Simulation summary

gas-phase dissociative electron attachment e⁻ + GaCl(NMe3) → Ga(NMe3) + Cl⁻
functional: r²SCAN-D4//ωB97X-D3(BJ)
remark: not checked against measurements
minimum energy thermochemically required for the reaction at 0 K: 1.26 eV

gas-phase dissociative ionization e⁻ + AlMe2(CH2tBu) → AlMe2 + CH2tBu⁺ (rearranged) + 2 e⁻
functional: r²SCAN-D4//ωB97X-D3(BJ)
remark: not checked against measurements
minimum energy thermochemically required for the reaction at 0 K: 9.55 eV

gas-phase dissociative electron attachment e⁻ + CH2NMe2 → CH3N(CH)CH3 + H⁻, parent molecule: dimethylaminomethyl radical
functional: CCSD(T)//ωB97X-D3(BJ)
remark: not checked against measurements
minimum energy thermochemically required for the reaction at 0 K: 2.23 eV

gas-phase dissociative ionization e⁻ + SbCl2(SMe) → SbCl2⁺ + SMe + 2 e⁻
functional: ωB97M-V//ωB97X-D3(BJ)
remark: not checked against measurements
minimum energy thermochemically required for the reaction at 0 K: 10.82 eV

loss of F⁻ from SbF4 on gas-phase electron attachment to leave neutral SbF3
functional: r²SCAN-D4//ωB97X-D3(BJ)
remark: not checked against measurements
minimum energy thermochemically required for the reaction at 0 K: -1.40 eV

gas-phase dissociative ionization e⁻ + TiMeCl2 → TiMeCl + Cl⁺ + 2 e⁻
functional: ωB97M-V//ωB97X-D3(BJ)
remark: not checked against measurements
minimum energy thermochemically required for the reaction at 0 K: 17.71 eV

F⁻ formation from CF3CF=CH2 by gas-phase DEA with CF3CCH2 as the neutral co-product, parent molecule: 2,3,3,3-tetrafluoropropene
functional: CCSD(T)//ωB97X-D3(BJ)
remark: not checked against measurements
minimum energy thermochemically required for the reaction at 0 K: 1.91 eV

gas-phase dissociative electron attachment e⁻ + SiH2(OtBu) → SiH2⁻ + OtBu
functional: PBE0-D3(BJ)//ωB97X-D3(BJ)
remark: not checked against measurements
minimum energy thermochemically required for the reaction at 0 K: 2.56 eV

gas-phase dissociative electron attachment e⁻ + Sn(O)Me → SnMe⁻ + O
functional: CCSD(T)//ωB97X-D3(BJ)
remark: not checked against measurements
minimum energy thermochemically required for the reaction at 0 K: 2.73 eV

the gas-phase ion-pair formation e⁻ + GaCl(OiPr) → GaCl⁻ + OiPr⁺ (rearranged) + e⁻
functional: ωB97M-V//ωB97X-D3(BJ)
remark: not checked against measurements
minimum energy thermochemically required for the reaction at 0 K: 6.85 eV

gas-phase dissociative electron attachment e⁻ + Et2O → CH3CH2OCH2CH2⁻ (as loosely held pieces) + H, parent molecule: diethyl ether
functional: CCSD(T)//ωB97X-D3(BJ)
remark: not checked against measurements
minimum energy thermochemically required for the reaction at 0 K: 3.12 eV

gas-phase dissociative ionization e⁻ + HNEt2 → CH3CHNHCH2CH3⁺ + H + 2 e⁻, parent molecule: diethylamine
functional: CCSD(T)//ωB97X-D3(BJ)
minimum energy thermochemically required for the reaction at 0 K: 9.08 eV